First-principles data

Formula & Case & Theory & Re-F distance (bond that the reaction breaks) [Å] & Re-F Mayer bond order (bond that the reaction breaks) & Al-Cl distance (bond that the reaction breaks) [Å] & Al-Cl Mayer bond order (bond that the reaction breaks) & Re-Cl distance (bond that the reaction forms) [Å] & Re-Cl Mayer bond order (bond that the reaction forms) \\
\hline
transition state for the gas-phase ligand-exchange reaction ReF6 + AlCl3 → ReClF5 + AlCl2F & doublet path, step 2 of 2 & ωB97X-D3(BJ) & 2.47 & 0.19 & 2.36 & 0.53 & 2.35 & 0.79 \\